Calculated properties

Calculations on the removal of one surface atom as GeCl(g) on Si0.5Ge0.5(100)(2×1) with one H per dimer atom, after H-to-Cl exchange of 6.5 H/nm² (1.23 nm² surface cell) with rev-vdW-DF2//r2SCAN+rVV10 (remark: not checked against measurements; an upper bound; one random arrangement of the alloy) yield a lowest removal energy found among the sites, with any ligands supplied by the surface of 4.44 eV.
With ωB97X-D3(BJ), we obtain for gaseous TaCl4(OSiMe3)⁻ (doublet, anion of: tetrachloro(trimethylsiloxo)tantalum) a widest Cl–Ta–O angle of 121 deg.
With RPBE//rev-vdW-DF2, we obtain for the reaction CH3OH* + Cl* → CH3O* + HCl* on the Mo(110) surface (remark: not checked against measurements) an energy change of the surface reaction, each species adsorbed on its own of 0.98 eV.
Calculations on Ru(EtCp)2 adsorbed on Ru/Si-terminated CsCl-type RuSi(110) with r2SCAN+rVV10//rev-vdW-DF2 (remark: the same calculation in rev-vdW-DF2 missed its lab check on binding energies) yield a harmonic free energy of adsorption at 10 Pa and 200 °C of 0.28 eV, a harmonic free energy of adsorption at 10 Pa and 300 °C of 0.55 eV and a harmonic free energy of adsorption at 10 Pa and 400 °C of 0.82 eV.